DFT results

Ba2ZnF6 [P-3m1] / LDA / average electronic part of the relative permittivity 2.748 / orientationally averaged refractive index in the long-wavelength limit 1.658 / optical birefringence (extraordinary minus ordinary) -0.002